Computed values

Within transition-state theory with Eckart tunneling on ωB97M-V//ωB97X-D3(BJ), the gas-phase reaction Ru(EtCp)2 + C6H5OH → Ru(OC6H5)(EtCp) + EtCpH (second reactant: a molecular model of a phenolic hydroxyl; surface modeled: an oxidised carbon mask, or a resist; EtCpH: 1-ethylcyclopentadiene) (remark: not checked against measurements) is found to have a base-10 logarithm of the high-pressure-limit probability of reaction per collision at 100 °C of -32.1, a base-10 logarithm of the high-pressure-limit probability of reaction per collision at 200 °C of -26.6, a base-10 logarithm of the high-pressure-limit probability of reaction per collision at 300 °C of -23.1 and a base-10 logarithm of the high-pressure-limit probability of reaction per collision at 400 °C of -20.6.
The [1̄21̄0]-oriented step edge, as found on vicinal surfaces inclined toward (0001), on the (101̄1) face of Ru (space group P6₃/mmc) (monolayer-high step on the unreconstructed (101̄2) vicinal surface, 6.0 Å wide terraces with closely spaced top two planes, PBEsol minimum-energy edge termination with 7-fold coordinated Ru as its least coordinated atom) was studied in PBEsol, where its reduction in step energy per period due to relaxation equals 65 meV, its excess broken bonds over the flat terrace per repeat unit of the step edge (bond length ≤ 3.15 Å) equals 1.38, its period along the step edge equals 2.69 Å and its height difference between adjacent terraces equals 2.04 Å.